Within SG4, an YAu8Al2(110) slab in #12 (8.1 Å film) (remark: doubtful: it includes the strain energy of another functional's geometry) is found to have a specific surface energy of 1.21 J/m^2.

The (100) surface of Ti2Pd3 in Cmcm (7.0 Å film) was studied in DFT-HSE06 (remark: doubtful: it includes the strain energy of another functional's geometry), where its specific surface energy equals 1.88 J/m^2.

Within r2SCAN+SOC, the (0001) surface of RhPt2Al4 in R-3m (13.7 Å film) (remark: doubtful: it includes the strain energy of another functional's geometry) is found to have a specific surface energy of 1.57 J/m^2.

an Au2Ag7(10-10) slab in #189 (20.6 Å film) was studied in r2SCAN+SOC (remark: doubtful: it includes the strain energy of another functional's geometry), where its specific surface energy equals 0.95 J/m^2.

a C40 tantalum digermanide(0001) slab (9.0 Å film) was studied in DFT-PBEsol, where its specific surface energy equals 2.03 J/m^2.

Within OFR2, a Pt3Pd2Zn4(11-20) slab in #164 (4.3 Å film) (remark: doubtful: it includes the strain energy of another functional's geometry) is found to have a specific surface energy of 1.49 J/m^2.

Within DFT-PBEsol, a V2Cr2GaSe8(110) slab in #44 (5.0 Å film) is found to have a specific surface energy of 0.37 J/m^2.

a Ta2NbWC3(11-20) slab in #160 (4.6 Å film) was studied in PET-MAD-S 1.6 (machine-learned potential), where its specific surface energy equals 3.46 J/m^2.

a scheelite-type calcium molybdate(101) slab in #88 (9.5 Å film) was studied in DFT-HSE06, where its specific surface energy equals 0.54 J/m^2.

The (100) surface of MgCoGe in P4/nmm (9.6 Å film) was studied in MACE-MPA-0 (machine-learned potential), where its specific surface energy equals 1.20 J/m^2.

Within DFT-r2SCAN, an Y4SiSe3(100) slab in #139 (8.6 Å film) is found to have a specific surface energy of 0.65 J/m^2.

Within DFT-PBEsol, a NiZn2Al6(10-10) slab in #189 (17.9 Å film) is found to have a specific surface energy of 1.02 J/m^2.

Within DFT-r2SCAN, a thortveitite-type scandium pyrogermanate(110) slab (10.3 Å film) is found to have a specific surface energy of 0.97 J/m^2.

a V3C2(010) slab in #63 (13.9 Å film) was studied in DFT-r2SCAN, where its specific surface energy equals 3.94 J/m^2.

Within PET-MAD-S 1.6 (machine-learned potential), a VMo3(010) slab in #71 (10.9 Å film) is found to have a specific surface energy of 2.99 J/m^2.

Within DFT (LDA), a VCoAs(001) slab in #62 (3.4 Å film) (remark: doubtful: it includes the strain energy of another functional's geometry) is found to have a specific surface energy of 2.20 J/m^2.